Simulation summary

Compound, Symmetry, System, Functional, Remark, CBM depth below vacuum [eV]
WSTe, -, "neutral Te vacancy in a sheet, 48-atom cell", r2SCAN+rVV10, doubtful, 4.93
Br6CaCsSb(11-20) slab, P312, 11.0 Å film, r2SCAN, -, 3.81
GeSiSn2(010) slab, Pm, "6.4 Å film, hydrogen-capped", LDA, -, 3.24
BGaNP, -, 2D sheet, HSE06, -, 3.70
CsZnBr3, C2/m, "(001) surface, 5.8 Å film", HSE06, -, 1.85
O5Sc2Zn2(10-10) slab, P-3m1, 5.5 Å film, r2SCAN, -, 4.32
RbSTl(110) slab, C2/m, 16.8 Å film, PBEsol, -, 2.29
OS2Sb2(100) slab, Cmc2_1, 5.8 Å film, HISS+SOC, "doubtful: the cells may differ in a second way, such as a distortion that only some of them made, so their differences needn't come from the stated change", 4.11
AlP3(10-11) slab, R-3m, 10.2 Å film, r2SCAN+rVV10, -, 3.86
AuGaSe2(010) slab, Pna2_1, 12.8 Å film, PBEsol, -, 4.18
S4Se2Sn3, C2/m, "2D sheet, 2 layers", LDA, -, 5.43
CuC4N2H4Cl2, -, "Cd incorporated on the Cu sublattice in a sheet, 1 in 4", HSE06, -, 3.93